First-principles data

When radium beryllium antimonide (Ra$_{2}$BeSb$_{2}$) (Ibam) is calculated with r2SCAN+rVV10, the V$_{zz}$ at the Ra nucleus is -10.4 ×10²¹ V/m², the (V$_{xx}$ − V$_{yy}$)/V$_{zz}$ at the Ra site is 0.91, the V$_{zz}$ at the Be nucleus is 0.026 ×10²¹ V/m², the (V$_{xx}$ − V$_{yy}$)/V$_{zz}$ at the Be site is 0.34, the magnitude of C$_{Q}$(Be) is 0.034 MHz and the frequency of the uppermost Be NQR line is 0.017 MHz.